Calculated properties

At the optB88-vdW//rev-vdW-DF2 level, AlI3 on the Al-terminated (110) surface of Al3Ta precovered with 5.7 I/nm² (1.4 nm² cell) (remark: the same calculation in rev-vdW-DF2 missed its lab check on clean surfaces; the layer rearranges into a higher form than its reference, and a lower one may exist; an adsorbed state may be short-lived) shows an energy of adsorption (negative = exothermic) of 0.11 eV and a shift in adsorption energy vs. the clean surface (positive if weaker) of 2.71 eV. At the RPBE//rev-vdW-DF2 level, adsorbed MoCl5 on Mo(321) with preadsorbed Al at 5.4 atoms/nm² (1.11 nm² cell) (remark: the same calculation in rev-vdW-DF2 missed its lab check on clean surfaces; it may split as it lands) shows an energy of adsorption (negative = exothermic) of -2.96 eV. According to r2SCAN+rVV10//rev-vdW-DF2, NH3 on the (0001) face of ruthenium precovered by N,N′-dimethylacetamidinate at 3.1 per nm² (1.59 nm² cell, Me-amd: N,N'-dimethylacetamidinate) (remark: the same calculation in rev-vdW-DF2 missed its lab check on clean surfaces) has an energy of adsorption (negative = exothermic) of -0.71 eV. According to r2SCAN+rVV10, dicobalt hexacarbonyl tert-butylacetylene adsorbed on bare Si0.5Ge0.5(100), with buckled dimers (p(2×2)) (coverage 0.41 per nm², intact) (remark: this method missed its lab check; partly dissociated, with a bond stretched by over 18%; one random arrangement of the alloy) has an adsorption energy, defined as E(adsorbate/surface) − E(surface) − E(free adsorbate) of -2.80 eV.